Calculated properties

| compound | symmetry | case | functional | remark | initial-state As 3d BE shift vs. the perfect crystal (avg. of 2 atoms, 4.4 Å from defect center) [eV] |
|---|---|---|---|---|---|
| zinc-blende AlAs | F-43m | O on As's site next to interstitial H, charge 0 | DFT-r2SCAN | such values missed their lab check; one k-point can split like atoms by about 0.3 eV | -0.06 |